| Formula | Space group | System | lab value | Functional | Remark | Result |
|---|---|---|---|---|---|---|
| Ca6ZrSe8 | Fm-3m | -2.25% biaxial strain in the (001) plane | - | DFT (PBEsol) | without LO-TO splitting | maximum zone-center phonon frequency (no LO-TO splitting) 274 cm⁻¹ |
| La4S2TeSeH4 | C2/m | - | - | r2SCAN+D3(BJ) | doubtful: it includes the strain energy of another functional's geometry | alloy formation enthalpy from the P-3m1 parent compounds La2SSeH2 and La2STeH2 11.36 meV/atom |
| Cu1 Na4 O2 Rb1 Se1 | P4/mmm | - | - | r2SCAN meta-GGA | doubtful | hole effective mass (harmonic mean over directions) 1.892 m₀ |
| Co3 Ni1 V2 | Cmmm | - | - | MS-PBEl | - | V/N 10.9 Å3/atom |
| Sn3 Tl7 | C2/m | - | - | HSE06 hybrid DFT | - | electronic density of states near the Fermi level (within about 0.2 eV) 0.381 states/eV per atom |
| Li1 Ta2 | P21/m | P = 10 GPa | - | r2SCAN meta-GGA | - | first-shell Li bond distance (max.) 3.404 angstrom; volumetric change -10.95 % |
| F6 Na1 Os1 | R-3 | - | - | r2SCAN meta-GGA | doubtful | m_e* 5.75 m₀ |
| SrPtP | P-6m2 | - | - | mBEEF | - | electronic density of states near the Fermi level (within about 0.2 eV) 0.403 states/eV per atom; average v_F 6.657 10⁵ m/s |
| Cd6 Se1 Te5 | P-4m2 | - | - | B3PW91 | - | theoretical E_g 1.79 eV |
| HfTaSnSe6 | P3m1 | - | - | r2SCAN+D3(BJ) | without LO-TO splitting | maximum zone-center phonon frequency (no LO-TO splitting) 275 cm⁻¹ |
| O1 Se2 V1 Y1 | C2/m | - | - | DFT (PBEsol) | - | net magnetic moment μ 0.40 μB/atom |
| In2Al3P5 | R-3m | - | - | r2SCAN meta-GGA | - | calculated density 4.311 g cm⁻³; average distance from each atom to its closest neighbor 2.574 angstrom; lattice constant a 3.697 angstrom; length of lattice vector c 45.44 angstrom; ⟨d_NN⟩ (P site, 6-fold coordination) 2.621 angstrom |
| LiNbO3-type ZnGeO3 | R3c | - | - | r2SCAN+D3(BJ) | - | theoretical minimum vertical band gap 2.410 eV |
| Sc3Co6CdIn2 | C2/m | - | - | HSE06 hybrid DFT | - | V/N 14.5 Å3/atom |
| KAg2PS4 | I-42m | - | - | PBEsol+D3(BJ) | - | heat of formation -0.57 eV/atom |
| Hf1 N2 O1 Ti1 | I4mm | +1.6% biaxial strain parallel to (110), zero out-of-plane strain | - | BLYP+U | - | static relative permittivity 29.9 |
| S3 Sc2 Se1 Sn1 | Cm | - | - | DFT (PBEsol) | - | transverse wave speed c_T in a polycrystalline solid 2.599 km/s; Debye temperature (elastic) 300.5 K |
| β-elemental tin | I41/amd | +3% strain applied along the [110] axis | - | HISS+SOC | - | electronic density of states near the Fermi level (within about 0.2 eV) 0.418 states/eV per atom; average v_F 14.23 10⁵ m/s |
| CsKBi2O4 | C2 | - | - | TASK | - | hole effective mass (harmonic mean over directions) 2.095 m₀ |
| L12 MnPt3 | Pm-3m | +2% biaxial strain parallel to (111), zero out-of-plane strain | - | r2SCAN meta-GGA | - | average distance from each atom to its closest neighbor 2.783 angstrom; shortest Mn–X distance (X in the first shell) 2.783 angstrom; first-shell Mn bond distance (max.) 2.820 angstrom |
| KN3 (potassium azide) | R-3m | - | KN3 (I4/mcm): formation enthalpy -0.33 kcal/mol | PET-OMat-S+D3(BJ) (machine-learned potential) | - | heat of formation -0.32 eV/atom |
| CdMgS2 | P4/mmm | - | - | HSE06 hybrid DFT | - | lowest optical-branch frequency at the BZ center (negative for an imaginary mode) 82.73 cm⁻¹ |
| NbTaAl | Imma | - | - | r2SCAN meta-GGA | - | electronic density of states near the Fermi level (within about 0.2 eV) 0.665 states/eV per atom |
| Al3 Ga3 S3 Se2 Te1 | P31m | under biaxial strain of -1% in the (0001) plane | - | HSE06+D3(BJ) | - | V/N 22.9 Å3/atom |